DFT results

Calculations on tetragonal Ni₃Fe (space group I4/mmm, no. 139) with GGA-PBEsol yield an electronic density of states near the Fermi level (within about 0.2 eV) of 0.990 states/eV per atom, a Fermi velocity averaged over the Fermi surface of 2.407 10⁵ m/s, a spin polarisation in the vicinity of the Fermi level of -67.21 % and a largest local spin magnetic moment μ_spin of 2.744 μB. In the lab, Ni3Fe (Cu3Au type, Pm-3m) shows an ordered moment of 2.97 μB (for Fe, ordered, neutron diffraction).
With GGA-PBEsol, we obtain for trigonal lanthanum yttrium oxide (space group P3m1, no. 156) (under uniaxial strain of +2% in the [0001] direction) an elastic strain energy of 1.751 meV atom⁻¹ and a σ (uniaxial, tension positive) of 2.087 GPa.
With MACE-MPA-0 (machine-learned potential), we obtain for trigonal Zr₃Nb₃C₄ (space group P3m1, no. 156) (at a pressure of 5 GPa) a volume of 14.3 Å^3/atom.
With GGA-PBE, we obtain for monoclinic Si₆C₅Ge (space group Cm, no. 8) ((001)-plane biaxial strain: +1%, cell clamped out of plane) an average nearest-neighbour interatomic distance of 1.945 Å, a minimum first-shell distance around C of 1.870 Å and a first-shell C bond distance (max.) of 2.049 Å.
With MACE-MPA-0 (machine-learned potential), we obtain for NiFe (space group R-3m) a structural energy difference relative to the P4mm form of 49.83 meV atom⁻¹.
With PBE+rVV10L, we obtain for tetragonal Fe₂IrNi₅ (space group I4/mmm, no. 139) (at a pressure of 8 GPa) an electronic density of states near the Fermi level (within about 0.2 eV) of 0.893 states/eV per atom, a spin polarisation in the vicinity of the Fermi level of -34.06 % and a largest local spin magnetic moment μ_spin of 2.831 μB.
Calculations on tetragonal GaAlWO₆ (space group P4̄2₁m, no. 113) with r²SCAN yield a harmonic average of the effective mass of holes over crystal directions of 1.718 m_0.
With HSE06@PBE, we obtain for trigonal Ga₃P₂As (space group P3m1, no. 156) (+2.25% strain along [0001], no Poisson relaxation) a calculated minimum direct energy gap of 2.054 eV.